Calculated properties

| crystal | symmetry | case | functional | remark | result |
|---|---|---|---|---|---|
| Ir(Me-amd)(CO)$_{2}$* -> Ir(CH$_{3}$NC(CH$_{3}$)NCH$_{2}$)(CO)$_{2}$* + H* on Ir(111) with 7.4×10¹⁴ O cm⁻² preadsorbed | - | 1.61 nm² cell, Me-amd: N,N'-dimethylacetamidinate | optB88-vdW//rev-vdW-DF2 | the same calculation in rev-vdW-DF2 missed its lab check on clean surfaces' barriers | forward barrier E$_{a}$,fwd, referenced to the adsorbed reactant 0.65 eV; saddle-point energy with respect to the gaseous reactant -1.60 eV; ΔΔE_TS (covered − clean, each vs. gas phase) 1.24 eV |
| an O vacancy with added N near the interface of orthorhombic Hf0.5Zr0.5O2(100) on amorphous SiO2 | - | 0.7 Å into the orthorhombic Hf0.5Zr0.5O2 from interface 1 | HISS | one site in one model; the defect moves or rebonds away from this site; includes a wider rearrangement of the stack; the same calculation in HSE06 missed its lab check | (+3/+1) charge transition level above the VBM of orthorhombic Hf$_{0.5}$Zr$_{0.5}$O$_{2}$ 3.00 eV |
| alpha-cristobalite SiO$_{2}$ (101) surface, single silanol coverage 4.9 /nm² | - | reaction O-WF5* + H2 → O-WHF4* + HF (co-reactant's ligand exchange; following O-H* + WF6 → O-WF5* + HF; the grafted W is bonded to one O of the surface), lateral cell area of 1.63 nm² | r²SCAN+rVV10 | - | Bader net atomic charge on the reacting W atom, transition state 3.28 e; Bader net atomic charge on the reacting F atom, transition state -0.68 e |
| diamond (carbon) | - | beryllium-magnesium pair (Be$_{C}$–Mg$_{C}$), charge 0, spin 1, about C3v symmetry, nucleus: C with 3 C at 1.49 to 1.51 Å and 1 Mg at 2.00 Å, with the most spin, mean of 3 alike | DFT-HSE06 | - | ¹³C isotropic hyperfine parameter a$_{iso}$ 57.2 MHz; b(¹³C) (where A∥ = a + 2b) 25.7 MHz; Voronoi spin population of the atom 0.440 electrons; l = 0 projected spin population in the atom's PAW sphere 0.025 electrons; l = 1 component of the spin population in the atom's PAW sphere 0.279 electrons |
| (2×1)-reconstructed Si(100) surface with one Si–OH and one Si–H per dimer, all Si–OH on the same side of the row | - | C atom (in C12H31MoN4; bonded to N and 3 C; one of 2 alike) of reacted Mo(NtBu)2(NMe2)2 (turned into C12H31MoN4 (with H from the slab, on O)), at a coverage of 0.42/nm² | HSE06 ΔSCF on r²SCAN+rVV10 geometries | its lab check passed, but had no case like this; the surface is metastable, as it has a lower form; other products may be lower | binding energy E$_{b}$ of the carbon 1s level with respect to the vacuum level of the surface without adsorbates (calibrated to one measured line) 290.87 eV |
| wurtzite Al$_{0.67}$Sc$_{0.33}$N(0001) thin-film capacitor with its top and bottom Pt(111) electrodes shorted together | - | 8 cation planes thick, ordered alloy with zigzag chains of the rarer cation, fcc Pt strained to fit the film, single domain, with In in place of all the outermost cations at its top interface | PBEsol with a finer k-mesh on r²SCAN+rVV10 geometries | not checked against measurements; an interface reacted | energy of the up-polarized state relative to the down-polarized state -1.50 J/m^2 |
| ruthenium metal (Ru) | P6$_{3}$/mmc | chlorine-fluorine complex with each atom occupying its own ruthenium vacancy in an off-centre position, periodic simulation cell of 96 sites | DFT-r2SCAN | this method missed its lab check on indium's pairs in Cu and Ag; may include binding to the vacancies beside the guests; the two sharing one site, which wasn't tried, may be lower | binding energy (most stable structure identified, positive for attraction and negative for repulsion) 1.488 eV |
| gaseous Fe(NO)2⁻ | - | doublet, anion of: dinitrosyliron | ωB97X-D3(BJ) | - | centre-to-ligand Fe–N distance 1.758 Å |
| tetragonal strontium titanium oxide | I4/mcm | - | DFT-r2SCAN | - | maximum phonon frequency (130-site supercell, no LO-TO splitting) 837 1/cm |
| GaF$_{3}$ (01$\bar{1}$2) facet at its site of sixfold coordination | - | reaction Ga* + 3 F* + HBr(g) → Ga vacancy + GaF2Br(g) + HF(g) at a top Ga atom (originally bonded to 6 F), A = 2.01 nm² per surface cell | ωB97M-V//r²SCAN+rVV10 | r2SCAN+rVV10 missed its lab check on which materials etch | overall reaction energy, normalised to the number of atoms removed 3.81 eV |
| RuSi | Pm-3m | Re migration by the vacancy mechanism, on Ru's site, paired with a vacancy of Ru, rich limits set by the pure elements or spontaneous vacancies, ignoring other compounds | DFT-r2SCAN | this method missed its lab check; diffusion in real samples may be far faster | activation energy for diffusion including vacancy formation in the ruthenium-rich limit 5.65 eV; activation energy for diffusion including vacancy formation in the silicon-rich limit 5.38 eV |
| Nb in place of one Ni atom 0.7 Å below the Ni-terminated δ-Ni2Si(100) surface | - | axes b < a < c | BEEF-vdW on rescaled rev-vdW-DF2 geometries | the same calculation in rev-vdW-DF2 missed its lab check on pure metals; a host atom moved far off its site; reference state: a whole plane shifted sideways, so it may depend on the slab's size | impurity segregation energy, E(this site) − E(same site type 3.8 Å deep) 0.21 eV |
| gas-phase ion-pair formation e⁻ + ZnMe(NMe2) → ZnMe⁻ + NMe2⁺ (rearranged) + e⁻ | - | - | CCSD(T)//ωB97X-D3(BJ) | not checked against measurements | thermochemical onset at 0 K 8.07 eV |
| gaseous Nb(NtBu)H3 | - | name: (tert-butylimido)trihydridoniobium | G0W0@ωB97X-D3(BJ)//ωB97X-D3(BJ) | not checked against measurements | E$_{B}$ of occupied level 1 (numbered from the HOMO, degenerate levels grouped) 10.0 eV; E$_{B}$ of occupied level 2 (numbered from the HOMO, degenerate levels grouped) 10.7 eV; E$_{B}$ of occupied level 3 (numbered from the HOMO, degenerate levels grouped) 11.4 eV; E$_{B}$ of occupied level 4 (numbered from the HOMO, degenerate levels grouped) 12.5 eV; E$_{B}$ of occupied level 5 (numbered from the HOMO, degenerate levels grouped) 12.7 eV; E$_{B}$ of occupied level 6 (numbered from the HOMO, degenerate levels grouped) 13.3 eV |
| bulk BP (F-43m) in which 1.56% of the phosphorus sites are occupied by sulfur (impurity density 6.7×10²⁰ cm⁻³) | - | neutral dopant in a -43m configuration, repeated periodically, cell clamped at the dopant-free r2SCAN lattice | DFT-r2SCAN | not checked against measurements | average distance from S to its nearest neighbors 1.995 Å; off-site displacement of the sulfur atom 0.00 Å; mean undoped-host bond length at the substitution site 1.964 Å |
| adlayer of dmap on Al-terminated Ni2Al3(10-11) | - | 1.93 nm² cell, dmap: 1-dimethylamino-2-propoxide | r²SCAN+rVV10//rev-vdW-DF2 | not checked against measurements; a forced packing, past saturation | integral formation energy per adsorbate at 4.7 nm⁻² coverage, vs. CH$_{4}$(g), H$_{2}$O(g), NH$_{3}$(g) and H$_{2}$(g) 3.80 eV |
| borosilicate glass with an atomic ratio B:Si = 4:15 (modeled as Si$_{30}$B$_{8}$O$_{72}$) | - | one triplet O2 molecule, lowest-energy site in one cell, centered 3.38 Å from the nearest atom of the pristine glass, shortest O–O contact 3.15 Å | rev-vdW-DF2 on r²SCAN+rVV10 geometries | not checked against measurements; the glass is a bond-switching model; the search can miss sites where the gas takes an electron or reacts | solution energy (relative to the free gas, negative if bound) -0.27 eV |
| HZO (HfZrO$_{4}$) | Pc | lanthanum-strontium pair (La$_{Zr}$–Sr$_{Hf}$), atomically ordered alloy, global-minimum geometry for each charge state q | DD-r²SCAN | the supercell may bias an open shell's anisotropy; not checked against measurements | lowest eigenvalue of the elastic dipole tensor in charge state 0 (positive for lattice expansion) 28.3 eV; P$_{2}$ (q = 0), elastic dipole tensor eigenvalue with P$_{1}$ ≤ P$_{2}$ ≤ P$_{3}$ (positive for expansion) 42.3 eV; largest principal value of the elastic dipole tensor in charge state 0 (positive for lattice expansion) 50.0 eV |
| m-hafnium dioxide | - | aluminum-aluminum pair (Al$_{Hf}$–Al$_{Hf}$), overall spin moment 1 μB when the defect charge is -1, 0 μB when it is -2, metastable arrangement when it is -2 | HISS | one charge is never the lowest (negative U); one vibration describes it poorly; the carrier changes its orbital on the way; the host also self-traps holes; such barriers missed their lab check, and real ones can be far lower | Marcus barrier height for hole trapping at the defect with charge -2 0.00 eV |
| a free-standing (101) film of 6 cation layers cut from tetragonal (P42/nmc) ZrO2 | - | indexed on a 3.6 × 3.6 × 5.2 Å cell, with 2 H2O taken up on each face, doped with 1 La for Zr and 1 interstitial H per 45 Å² cell, dopants in the middle layers | r²SCAN on r²SCAN+rVV10 geometries | not checked against measurements | solution energy relative to hexagonal La$_{2}$O$_{3}$, H$_{2}$O and monoclinic ZrO$_{2}$ 0.082 eV per La |
| H2Se adsorbed on bare C54-TiSi2(001) | - | coverage 0.64 per nm², intact | RPBE | the thin slab distorts; the surface is metastable, as it has a lower form; at best metastable, as a reacted form is lower in r2SCAN+rVV10 | d$_{min}$(Se_ads-Ti_surf) 2.80 Å |
| amorphous In-Ga-Zn-O (In:Ga:Zn = 1:3:6) | - | O atom (bonded to 1 In, 1 Ga and 1 Zn at 1.82 to 2.03 Å), pristine, quenched model 7 | DFT-r2SCAN | such values missed their lab check; a learned potential made the glass | ¹⁷O NMR quadrupolar coupling parameter C_Q 4.65 MHz; asymmetry parameter η of the electric field gradient tensor 0.23 |
| IGZO (InGaZnO$_{4}$) | P2/m | aluminum-oxygen pair (Al$_{Ga}$–O$_{i}$), cation-ordered structure, total magnetic moment 0 μB for q = +2 and 1 μB for q = +1 | DFT-r2SCAN | one charge would lose its carrier to a band | mass-weighted structural difference ΔQ = (Σ m$_{i}$ ΔR_i²)^½ between charge states +2 and +1 9.09 amu^½ Å; largest atomic displacement between the +2 and +1 charge states 0.87 Å |
| gaseous Al(OMe) | - | name: methoxoaluminium | binary-encounter-Bethe (BEB) theory on G0W0 levels//ωB97X-D3(BJ) | not checked against measurements | total ionization cross section at an incident electron energy of 10 eV 0.329 Å²; total ionization cross section at an incident electron energy of 12 eV 1.06 Å²; total ionization cross section at an incident electron energy of 15 eV 2.22 Å²; total ionization cross section at an incident electron energy of 20 eV 4.08 Å²; total ionization cross section at an incident electron energy of 30 eV 6.45 Å²; total ionization cross section at an incident electron energy of 50 eV 8.12 Å² |